PBEsol run on TiSi₂C₃ in P3m1, 5 GPa (remark: without LO-TO splitting) finished: highest optical phonon frequency at Γ = 844 1/cm
r2SCAN+D3(BJ) run on iron(II) sulfide (FeS) in P4/nmm, uniaxial [100] strain of +2%, laterally clamped (remark: without LO-TO splitting) finished: highest optical phonon frequency at Γ = 419 1/cm
rVV10 run on Pt-Sn compound PtSn in P6₃/mmc, lattice fixed to that of TiSn (remark: without LO-TO splitting) finished: highest optical phonon frequency at Γ = 138 1/cm
PBEsol run on Ag-Cu compound AgCu in P6₃/mmc, lattice fixed to that of SnCu (remark: without LO-TO splitting) finished: highest optical phonon frequency at Γ = 211 1/cm
PBEsol run on Al₄SbBi₃ in P-43m (remark: without LO-TO splitting) finished: highest optical phonon frequency at Γ = 318 1/cm
r2SCAN run on Sr-Pt-Pd compound Sr₂PtPd₃ in R-3m (remark: without LO-TO splitting) finished: highest optical phonon frequency at Γ = 211 1/cm
PET-OMat-S (machine-learned potential) run on Au-Sn-In compound Au₃Sn₂In in P-6m2 (remark: without LO-TO splitting) finished: highest optical phonon frequency at Γ = 138 1/cm
PBEsol run on hafnium tantalum nitride (Hf₃TaN) in Pm-3m (remark: without LO-TO splitting) finished: highest optical phonon frequency at Γ = 543 1/cm
r2SCAN+D3(BJ) run on Zr2SSeTe2 in P3m1, +0.5% uniaxial strain along [11-20] (remark: without LO-TO splitting) finished: highest optical phonon frequency at Γ = 289 1/cm
PBEsol run on CdSnPAs in I212121, +2% biaxial strain in the (100) plane (remark: without LO-TO splitting) finished: highest optical phonon frequency at Γ = 309 1/cm
r2SCAN+D3(BJ) run on ordered Ge₀.₅Sn₀.₅S₁.₅Te₀.₅ in P3m1 (remark: without LO-TO splitting) finished: highest optical phonon frequency at Γ = 353 1/cm
PBEsol run on CaMgZn2Al2 in P-3m1 (remark: without LO-TO splitting) finished: highest optical phonon frequency at Γ = 296 1/cm